DFT results

the reaction Rh(cod)(Cp)* → Rh(Cp)* + cod* on Rh(111) precovered with 3.8 NH per nm² (1.57 nm² cell, cod: 1,5-cyclooctadiene) was studied in rev-vdW-DF2 (remark: DFT didn't follow the whole path), where its Rh-C distance in the transition state (breaking bond) equals 2.15 Å, its magnitude of the transition state's imaginary frequency (rigid slab) equals 181 cm-1, its net Bader charge on the adsorbate in the transition state equals 0.09 e and its zero-point correction to the forward barrier equals -0.21 eV.
the reaction Rh(CH3C(O)CC(CH3)O)* → Rh* + CH3C(O)CC(CH3)O* on Al/Rh-terminated RhAl(110) was studied in rev-vdW-DF2, where its Rh-C distance in the transition state (breaking bond) equals 2.74 Å, its magnitude of the transition state's imaginary frequency (rigid slab) equals 27 cm-1, its net Bader charge on the adsorbate in the transition state equals -2.20 e and its zero-point correction to the forward barrier equals 0.03 eV.